Crystal & System & Method & In 5p component of the MO hosting the attached electron after anion rearrangement [%] & In 5s component of the MO hosting the attached electron after anion rearrangement [%] & C 2p component of the MO hosting the attached electron after anion rearrangement [%] & H 1s component of the MO hosting the attached electron after anion rearrangement [%] & Attached-electron orbital fraction outside the space of occupied free-atom shells at the rearranged anion geometry [%] & Square root of the mean-square radius of the rearranged anion's excess-electron orbital [angstrom] \\
\hline
gaseous In(MeCp)Me2 & name: dimethyl(methylcyclopentadienyl)indium & ωB97M-V//ωB97X-D3(BJ) & 45 & 21 & 19 & 4 & 6 & 2.4 \\